Calculated properties

formula; case; functional; remark; quadrupole coupling C_Q of ¹⁷O [MHz]
low-density a-InGaZnO4 (ρ = 5.24 g/cm³); "O atom (bonded to 1 In, 1 Ga and 2 Zn; to 1 In, 1 Ga and 1 Zn without the defect; 3.91 Å from the defect) at an O vacancy holding one H (charge +1; as H on metal; the missing O was bonded to 1 In and 2 Zn; nearest metals In at 1.9 Å, Zn at 2.2 Å, Zn at 2.3 Å, Zn at 3.3 Å and In at 4.1 Å)"; LAK on r2SCAN geometries; "such values missed their lab check; a learned potential made the glass; includes a lasting rearrangement of the glass"; 3.03